Simulation summary

Compound & Space group & Functional & Remark & Highest phonon wavenumber at q = 0 (without LO–TO splitting) [cm-1] \\
\hline
Ca2GeP2 & Cmc2_1, #36 & r2SCAN & without LO-TO splitting & 333 \\
ScBaS2F & P4/mmm, #123 & r2SCAN & without LO-TO splitting & 388 \\
YLuO3 & P6_3/mmc, #194 & r2SCAN & without LO-TO splitting & 611 \\
NaSn(HPO4)F & Pnma & r2SCAN+rVV10 & without LO-TO splitting & 3444 \\
SnGeVO6 & P42nm & r2SCAN+U & without LO-TO splitting & 815 \\
AlScBa2Se5 & Cmc2_1, #36 & r2SCAN+rVV10 & without LO-TO splitting & 415 \\
Al3Dy & R-3m, #166 & r2SCAN & without LO-TO splitting & 307 \\
LiNdP4N8 & Pnma & r2SCAN & without LO-TO splitting & 1225 \\
Zn3Ba4F14 & P-62m, #189 & r2SCAN & without LO-TO splitting & 456 \\
Cs2CdBr4 & Pnma & r2SCAN+rVV10 & without LO-TO splitting & 203 \\
CaO2 & Immm, #71 & r2SCAN & without LO-TO splitting & 901 \\
VCrIn2O6 & R3, #146 & r2SCAN+U & without LO-TO splitting & 644 \\